First-principles data

Q: What does optB88-vdW//rev-vdW-DF2 give for HBr(a) + O(a) → OH(a) + Br(a) on Mo(321) (remark: not checked against measurements)?
A: The reaction energy (each species adsorbed separately) is -1.99 eV.

Q: What does RPBE//rev-vdW-DF2 give for adsorbed Ti(CH3)I3 + adsorbed H → adsorbed TiI3 + adsorbed CH4 on Al-terminated Al3Ti(110) (remark: this method puts whole depositions too far uphill)?
A: The reaction energy (each species adsorbed separately) is -0.84 eV.